Task: estimate the at 0 K, r²SCAN result for Br$_4$GeLi$_2$ [Fmm2, #42].
Answer: largest clamped Pockels coefficient r 51.66 pm/V, largest clamped n³r 612.4 pm/V and clamped n³r over the permittivity along the field in the best direction 27.25 pm/V

Q: What does at 0 K, the Pockels tensor give for α-lithium boron nitride?
A: The largest clamped Pockels coefficient r is 0.00 pm/V, the clamped n³r over the permittivity along the field in the best direction is 0.00 pm/V and the largest clamped n³r is 0.00 pm/V.

Q: What does at 0 K, r²SCAN give for zinc-blende magnesium telluride?
A: The largest clamped Pockels coefficient r is 1.59 pm/V, the largest clamped n³r is 17.6 pm/V and the clamped n³r over the permittivity along the field in the best direction is 2.42 pm/V.

Task: estimate the at 0 K, r²SCAN result for Rb2PbGeBr6 [Pc].
Answer: largest clamped Pockels coefficient r 98.02 pm/V, largest clamped n³r 865.3 pm/V and clamped n³r over the permittivity along the field in the best direction 31.82 pm/V

Q: What does at 0 K, r²SCAN give for barium iodate [R3, #146]?
A: The largest clamped Pockels coefficient r is 9.84 pm/V, the largest clamped n³r is 59.1 pm/V and the clamped n³r over the permittivity along the field in the best direction is 6.46 pm/V.

Q: What does at 0 K, r²SCAN+rVV10 give for HK$_3$MoOS$_4$ [Pmn2$_1$, #31]?
A: The largest clamped Pockels coefficient r is 2.10 pm/V, the clamped n³r in the best direction is 14.8 pm/V and the largest clamped n³r over the permittivity along the field is 2.46 pm/V.

Q: What does at 0 K, r²SCAN+rVV10 give for K$_3$NbO$_7$W [Cmc2$_1$, #36]?
A: The largest clamped Pockels coefficient r is 35.87 pm/V, the largest clamped n³r is 312.4 pm/V and the clamped n³r over the permittivity along the field in the best direction is 12.81 pm/V.

Task: estimate the at 0 K, r²SCAN result for barium dititanate [C2, #5].
Answer: largest clamped Pockels coefficient r 13.26 pm/V, largest clamped n³r 143.2 pm/V and clamped n³r over the permittivity along the field in the best direction 3.98 pm/V

Q: What does at 0 K, r²SCAN give for Br$_3$GeLi [Pna2$_1$, #33]?
A: The largest clamped Pockels coefficient r is 8.86 pm/V, the largest clamped n³r is 53.3 pm/V and the clamped n³r over the permittivity along the field in the best direction is 7.07 pm/V.

Task: estimate the at 0 K, r²SCAN result for LiScP2O7 [P21].
Answer: largest clamped Pockels coefficient r 1.87 pm/V, largest clamped n³r over the permittivity along the field 1.22 pm/V and clamped n³r in the best direction 8.2 pm/V

Task: estimate the at 0 K, the Pockels tensor result for 6H-RbMgCl3 [P63/mmc].
Answer: largest clamped Pockels coefficient r 0.00 pm/V, largest clamped n³r over the permittivity along the field 0.00 pm/V and clamped n³r in the best direction 0.0 pm/V

Task: estimate the at 0 K, the Pockels tensor result for Ge$_2$K$_4$SiTe$_6$ [P$\bar{1}$, #2].
Answer: largest clamped Pockels coefficient r 0.00 pm/V, largest clamped n³r over the permittivity along the field 0.00 pm/V and clamped n³r in the best direction 0.0 pm/V

Q: What does at 0 K, r²SCAN+rVV10 give for ClISn [P6$_3$mc, #186]?
A: The largest clamped Pockels coefficient r is 6.72 pm/V, the largest clamped n³r is 74.8 pm/V and the clamped n³r over the permittivity along the field in the best direction is 6.49 pm/V.

Task: estimate the at 0 K, r²SCAN result for Na$_3$S$_3$SeV [Cc, #9].
Answer: largest clamped Pockels coefficient r 11.27 pm/V, largest clamped n³r 144.5 pm/V and largest clamped n³r over the permittivity along the field 10.35 pm/V

Q: What does at 0 K, r²SCAN+rVV10 give for ClK$_2$NbO$_3$ [Aem2, #39]?
A: The largest clamped Pockels coefficient r is 55.39 pm/V, the largest clamped n³r is 421.0 pm/V and the clamped n³r over the permittivity along the field in the best direction is 14.50 pm/V.

Q: What does at 0 K, r²SCAN give for NaP$_2$SbSe$_6$ [P2$_1$, #4]?
A: The largest clamped Pockels coefficient r is 13.63 pm/V, the largest clamped n³r is 254.0 pm/V and the largest clamped n³r over the permittivity along the field is 20.46 pm/V.

Task: estimate the at 0 K, r²SCAN+rVV10 result for H$_2$K$_2$S$_3$Sn [P1, #1].
Answer: largest clamped Pockels coefficient r 12.97 pm/V, clamped n³r in the best direction 113.2 pm/V and largest clamped n³r over the permittivity along the field 12.86 pm/V

Q: What does at 0 K, r²SCAN give for NaP$_2$S$_6$Sb [P2$_1$, #4]?
A: The largest clamped Pockels coefficient r is 12.80 pm/V, the clamped n³r in the best direction is 160.0 pm/V and the largest clamped n³r over the permittivity along the field is 13.51 pm/V.

Task: estimate the at 0 K, r²SCAN result for LiSrMoN3 [Pna21].
Answer: largest clamped Pockels coefficient r 2.14 pm/V, largest clamped n³r 23.0 pm/V and clamped n³r over the permittivity along the field in the best direction 2.20 pm/V

Task: estimate the at 0 K, r²SCAN result for FO$_3$SrTa [Cmc2$_1$, #36].
Answer: largest clamped Pockels coefficient r 13.17 pm/V, clamped n³r in the best direction 91.3 pm/V and largest clamped n³r over the permittivity along the field 5.40 pm/V

Q: What does at 0 K, r²SCAN give for NaNbSi$_2$O$_7$·3H$_2$O [P1, #1]?
A: The largest clamped Pockels coefficient r is 12.59 pm/V, the largest clamped n³r is 65.8 pm/V and the clamped n³r over the permittivity along the field in the best direction is 7.33 pm/V.

Task: estimate the at 0 K, r²SCAN+rVV10 result for K$_2$Se$_4$TiZn [I$\bar{4}$, #82].
Answer: largest clamped Pockels coefficient r 7.38 pm/V, clamped n³r in the best direction 92.0 pm/V and largest clamped n³r over the permittivity along the field 8.59 pm/V

Q: What does at 0 K, r²SCAN+rVV10 give for O$_5$TeW [P2$_1$, #4]?
A: The largest clamped Pockels coefficient r is 22.58 pm/V, the largest clamped n³r is 228.8 pm/V and the clamped n³r over the permittivity along the field in the best direction is 8.52 pm/V.

Q: What does at 0 K, r²SCAN+rVV10 give for PbBiO2Cl [I4mm]?
A: The largest clamped Pockels coefficient r is 4.22 pm/V, the largest clamped n³r is 52.5 pm/V and the clamped n³r over the permittivity along the field in the best direction is 2.06 pm/V.

Q: What does at 0 K, PBEsol give for LaAgNb4O12 [P2]?
A: The largest clamped Pockels coefficient r is 37.36 pm/V, the largest clamped n³r is 570.6 pm/V and the largest clamped n³r over the permittivity along the field is 9.66 pm/V.

Task: estimate the at 0 K, r²SCAN result for zinc cyanamide [R3m, #160].
Answer: largest clamped Pockels coefficient r 3.22 pm/V, largest clamped n³r 32.8 pm/V and clamped n³r over the permittivity along the field in the best direction 4.57 pm/V

Q: What does at 0 K, r²SCAN give for BaBPO5 [P3121]?
A: The largest clamped Pockels coefficient r is 0.47 pm/V, the clamped n³r in the best direction is 2.2 pm/V and the largest clamped n³r over the permittivity along the field is 0.28 pm/V.

Q: What does at 0 K, LDA give for rhombohedral barium titanate?
A: The largest clamped Pockels coefficient r is 51.40 pm/V, the largest clamped n³r is 789.9 pm/V and the largest clamped n³r over the permittivity along the field is 11.80 pm/V.

Q: What does at 0 K, r²SCAN give for AlNaO$_5$W [Cc, #9]?
A: The largest clamped Pockels coefficient r is 14.24 pm/V, the largest clamped n³r is 100.0 pm/V and the clamped n³r over the permittivity along the field in the best direction is 6.69 pm/V.

Task: estimate the at 0 K, r²SCAN+rVV10 result for In3AlSe6 [Pm].
Answer: largest clamped Pockels coefficient r 8.75 pm/V, largest clamped n³r 154.3 pm/V and clamped n³r over the permittivity along the field in the best direction 18.68 pm/V

Task: estimate the at 0 K, r²SCAN result for tungsten trioxide [R3c, #161].
Answer: largest clamped Pockels coefficient r 55.22 pm/V, largest clamped n³r 670.7 pm/V and clamped n³r over the permittivity along the field in the best direction 21.09 pm/V

Q: What does at 0 K, r²SCAN give for BaH$_6$IrNa [F$\bar{4}$3m, #216]?
A: The largest clamped Pockels coefficient r is 4.06 pm/V, the clamped n³r in the best direction is 26.3 pm/V and the largest clamped n³r over the permittivity along the field is 2.83 pm/V.